DFT results

When an In atom (neighbours O at 2.09, 2.11, 2.18, 2.20 and 2.31 Å; nearest metal Ga at 2.86 Å; 2.78 Å from the defect) at an O vacancy (charge +1; the missing O was bonded to 2 In, 1 Ga and 1 Zn; nearest metals In at 1.9 Å, Zn at 2.3 Å, In at 2.8 Å, Ga at 3.3 Å and Ga at 3.4 Å) in amorphous InGaZnO$_4$ quenched at 270 K/ps is calculated with LAK on r²SCAN geometries (remark: not checked against measurements; a learned potential made the glass; it may ionize in a larger cell; the isotropic part lacks core polarization; this form is never the stable one in HSE06), the ¹¹⁵In isotropic hyperfine coupling constant is 114 MHz, the ¹¹⁵In A-tensor principal value (smallest by absolute value) is 113 MHz, the principal ¹¹⁵In hyperfine coupling constant of intermediate magnitude is 114 MHz and the largest-magnitude eigenvalue of the In-115 hyperfine matrix is 116 MHz.